Simulation summary

HSE06@PBE gives ordered Ga₀.₅Al₀.₅As (#156) (under biaxial strain of +2% in the (0001) plane) a calculated direct band gap of 1.100 eV.
GGA-PBEsol gives AgCrO₂ (#160) (remark: not the ground state) a D_calc of 6.988 g cm⁻³, a mean nearest-neighbour distance of 2.017 Å, an a-axis length of 2.934 Å, a c-axis length of 18.35 Å and an average O-site bond length (first coordination sphere) of 2.171 Å. In the lab, AgCrO2 (delafossite type, R-3m) shows a density of 6.63 g/cm³.
GGA-PBEsol gives TiNbN₂ (#123) an atomic volume of 10 A^3/atom.
GFN1-xTB (tight binding) predicts that W₂MoS₄Se₂ (#156) has an atomic volume of 18 A^3/atom.
PBE+D3(BJ) predicts that AuGaTe₂ (#187) has a ΔE_f of 0.1 eV/atom.
r²SCAN gives Na₂NiO₂ (#139) (remark: not the ground state) a net magnetization of 0.4 μB per atom.
GGA-PBE predicts that TiBiFe₂O₆ (#146) (remark: not the ground state) has a density of electronic states g(E) within roughly 0.2 eV on either side of the Fermi level of 0.565 states/eV per atom, a spin polarization P close to the Fermi level of -99.98 % and a largest atomic spin magnetic moment of 3.812 μ_B.
rev-vdW-DF2 predicts that MgPb3O4 (I4mm) has an atomic volume of 19 A^3/atom.
GGA-PBEsol gives NiAs-type MnSb (P63/mmc) (on the lattice of MnBi) a mean nearest-neighbour distance of 2.815 Å and an average nearest-neighbor distance at the 6-coordinate Sb site of 2.816 Å.
WC predicts that corundum-type In₂O₃ (remark: doubtful) has a directional harmonic mean hole mass ⟨1/m_h*⟩⁻¹ of 1.644 m_0.
GGA-PBEsol predicts that SrSnO3 (Imma) (remark: doubtful) has a directional harmonic mean hole mass ⟨1/m_h*⟩⁻¹ of 1.652 m_0.
r²SCAN predicts that TaNbCN (#31) (remark: doubtful: it includes the strain energy of another functional's geometry) has an energy per atom referenced to the Cm-ordered phase with 75% unlike pairs of -2.438 meV atom⁻¹.